HISS predicts that Cd4HgSSe4(100) [Imm2] (t_film = 4.3 Å) has an ionization energy of 6.5 eV.

DFT (PBEsol) predicts that the Cu_Hg defect (site 2 of 2) in MgCdHgS3 [P3m1] (1/6 substitution) (remark: doubtful: the moment doesn't fit the electron count, so bands are partly filled on this k-mesh) has a M_tot per cell of 0.553 μ_B and a maximum site-projected spin moment of 0.169 μ_B.

DFT (PBEsol) gives GeC [P42/mnm] a calculated band gap of 2.1 eV.

mBEEF gives Y2IrNi(110) [Fm-3m] (t_film = 11.9 Å) a work function of 3.4 eV.

DFT (PBEsol) predicts that Ti4MnSe8(001) [F-43m] (t_film = 15.5 Å) has a surface energy of 0.3 J/m².

HSE03 predicts that HfZrNb3MoN6 [Amm2] has a N(E) within ~0.4 eV of EF of 0.285 states/eV per atom.

HSE06 hybrid DFT gives Cs2H4AsPO8 [C2] a V/N of 16 Å3/atom.

DFT (PBEsol) predicts that SrPdRuGe2(100) [I-4m2] (t_film = 6.3 Å) has a surface energy of 1.4 J/m².

DFT (PBEsol) gives LiCrSe2 [R-3m] a V/N of 18 Å3/atom.

WC gives Au2Ag3 [Immm] a N(E) within ~0.2 eV of EF of 0.264 states/eV per atom.

HSE06 hybrid DFT predicts that Cd2Al8Sb2AsP5Se2 [Pm] has a ΔH_mix relative to CdAl4SbAs3Se (Pm) and CdAl4SbP3Se (Pm) of -0.024 meV per atom.

r2SCAN meta-GGA predicts that the neutral v_As defect (site 1 of 2) in Ga5N2As3 [C2] (calculated in a cell of 30 atoms) has a calculated maximum gap around the Fermi energy of 0.783 eV and a calculated gap between the highest occupied and lowest unoccupied levels of 0.000 eV.

mBEEF predicts that Ca4SmB3O10 [Cm] has a maximum site-projected spin moment of 4.984 μ_B.

r2SCAN meta-GGA predicts that the Ge_Al defect in Sc2Cu4Ga3Al [P-4m2] (1/4 substitution) has an a-axis length of 3.909 angstrom, a cell length c of 10.26 angstrom, an avg. dopant–NN distance (8 neighbors) of 2.608 angstrom and a relative change in volume per atom of 0.005 %.

HISS gives the P_O defect in Na2CdTiO4 [I-4] (1/16 substitution) (remark: doubtful) a calculated maximum gap around the Fermi energy of 2.162 eV.

LDA+SOC gives the Y_Th defect in C15 ThOs2 (25% Y substitution) a N(E) within ~0.4 eV of EF of 0.974 states/eV per atom.

DFT (PBEsol) predicts that In3Al4P2As5 [Cm] has a Debye temperature from elastic wave velocities of 326.0 K and a directional harmonic mean hole mass ⟨1/mh*⟩⁻¹ of 0.195 m_e.

DFT-LDA predicts that MnWB4 [P21/m] (remark: doubtful: it includes the strain energy of another functional's geometry) has a ΔH_mix relative to MnB2 (R-3m) and WB2 (R-3m) of 97.68 meV per atom.

DFT (PBEsol) gives Pb6SnS7 [Immm] (remark: doubtful: it relaxed to a cell whose proportions differ from the given one's by over 8%) a calculated gap between the highest occupied and lowest unoccupied levels of 0.000 eV.

HSE06 hybrid DFT predicts that Al2VO5(010) [Cmcm] (t_film = 9.3 Å) has a net spin moment of 0.1 μ_B/atom.

HSE06 hybrid DFT predicts that the (101) surface of WRu3Al2 [P4/mmm] (11.4 Å film) has a calculated band gap of 0.0 eV.

r2SCAN+rVV10 gives B substituting for Ni in Ba3NiO4 [R-3c] (1 in 4) a M_tot per cell of 5 μ_B and a maximum site-projected spin moment of 1.281 μ_B.

MACE-MPA-0 (machine-learned potential) predicts that the neutral Cu_i defect in ordered MgS0.5Te0.5 [R3m] (pure-element reservoirs, 64-atom supercell) has a formation energy E_f of 1.1 eV.

r2SCAN meta-GGA predicts that La2MnRh4Ge3 [P-4m2] (remark: not the ground state) has an a-axis length of 4.211 angstrom and a cell length c of 10.50 angstrom.

RPA@r2SCAN predicts that MnCrGa [Fmm2] has a ΔH_mix relative to Mn2Ga (I4/mmm) and Cr2Ga (I4/mmm) of -17.75 meV per atom.

DFT (PBEsol) gives ordered Sn0.5Ge0.5O2 [C2/m] a V/N of 13 Å3/atom.

HSE06 hybrid DFT gives Li substituting for Cu in Ca2CuO3 [Immm] (1 in 5) a ΔE_sub of -1.9 eV.

r2SCAN meta-GGA predicts that Y3RhNi(010) [P21/m] (t_film = 5.9 Å) has a nearest-neighbor distance averaged over all atoms of 2.609 angstrom, a film thickness measured between the outermost atomic centers of 5.673 angstrom and a shortest nearest-neighbor distance of 2.360 angstrom.

HSE06 hybrid DFT predicts that a neutral Hf vacancy in HfTa5N6 [P-3m1] (48-atom cell) has a N(E) within ~0.4 eV of EF of 0.230 states/eV per atom.

r2SCAN meta-GGA gives Pt2Si [P-62m] a N(E) within ~0.4 eV of EF of 0.199 states/eV per atom.

DFT (PBEsol) gives MoCr3Rh4(100) [I4/mmm] (t_film = 3.7 Å) (remark: not the ground state) a N(E) within ~0.2 eV of EF of 1.690 states/eV per atom and a maximum site-projected spin moment of 2.699 μ_B.

HSE06 hybrid DFT predicts that the neutral v_Cs defect in CsRbAg2HfSe4 [P2] (calculated in a cell of 36 atoms) has a calculated maximum gap around the Fermi energy of 2.588 eV and a calculated gap between the highest occupied and lowest unoccupied levels of 0.000 eV.